Simulation summary

Formula & Case & Functional & Remark & Nuclear quadrupole coupling constant C_Q of ⁷¹Ga [MHz] \\
\hline
amorphous InGaZnO$_4$ & Ga atom (bonded to 5 O; 3.98 Å from the defect) at an O vacancy (charge 0; the missing O was bonded to 1 In, 1 Ga and 1 Zn; nearest metals In at 1.8 Å, Zn at 1.9 Å, Ga at 2.3 Å, In at 2.9 Å and In at 3.5 Å) & LAK on r²SCAN geometries & such values missed their lab check; a learned potential made the glass & -25.9 \\
amorphous Ga2O3 & Ga atom (bonded to 5 O at 1.82 to 2.23 Å), defect-free, quenched sample 3 & LAK on r²SCAN geometries & such values missed their lab check; a learned potential made the glass & -20.4 \\